Al3As2Sb (space group Pm, monoclinic), neutral interstitial H atom, supercell size: 48 atoms, reference: pure elements
functional: PET-OMat-S (machine-learned potential)
defect formation energy: 1.14 eV

Au4NiY5 (101) surface (space group P4/mmm, tetragonal), slab thickness = 10.3 Å
functional: PBEsol
work function: 3.66 eV

Sn4AgRu (space group Fmmm, orthorhombic)
functional: HSE06
density of states within about 0.4 eV of the Fermi level: 0.289 states/eV per atom

half-Heusler BiNiHo (110) surface, slab thickness = 4.5 Å
functional: PBEsol+U
net moment: 1.35 μB/atom

NbTaO5 (space group Cm, monoclinic)
functional: HSE06
elastic Debye temperature: 301.1 K

SnTaTi, (001) slab, approx. thickness 7 Å, Pb instead of the outermost Sn
functional: HISS
density of states within about 0.2 eV of the Fermi level: 0.501 states/eV per atom

Ti3SiO8 (space group Pm, monoclinic), neutral antisite Si on the Ti sublattice (site 1 of 3), 24 atoms per supercell
functional: HSE06
calculated widest gap near the Fermi level: 4.720 eV
calculated gap between filled and empty levels: 4.720 eV

Na3Fr2I5 (010) surface (space group C2/m, monoclinic), slab thickness = 4.9 Å
functional: r2SCAN
ionization energy: 5.53 eV

GaY3O (space group Cmcm, orthorhombic)
functional: PBEsol
energy of formation: -1.52 eV/atom

SrMg9Y2 (space group C2/m), Ca substituting for Mg (site 2 of 3), 1 in 27
functional: HSE06
density of states within about 0.4 eV of the Fermi level: 0.659 states/eV per atom

SiO2, (10-11) slab, approximately 14 Å thick
functional: HISS
calculated band gap: 4.88 eV

YPtZnAl2 (space group I4mm), neutral Y vacancy, 25-atom cell
functional: PBEsol
density of states within about 0.4 eV of the Fermi level: 0.495 states/eV per atom

Sc2I3 (space group C2/m, monoclinic), neutral vacancy on the Sc sublattice (4-fold site), 30 atoms per supercell
functional: r²SCAN+D3(BJ)
mean outward shift of the defect site's first shell of neighbours: -0.165 Å
largest shift of a host atom: 0.294 Å

CdZnPbGeAs4 (space group I-4)
functional: r2SCAN
energy of mixing from CdZnGe2As4 and CdZnPb2As4 in the I-4 structure: 15.97 meV/atom

Ta3Ag2 (space group I4/mmm), (110) surface, 7.1 Å film
functional: r2SCAN
calculated band gap: 0.00 eV

InCdTlBr6 (space group P312, trigonal)
functional: HSE06
lattice constant a: 7.103 Å
lattice constant c: 7.407 Å
density: 4.674 g/cm³
mean distance to the nearest neighbour: 2.783 Å
shortest distance between two atoms: 2.697 Å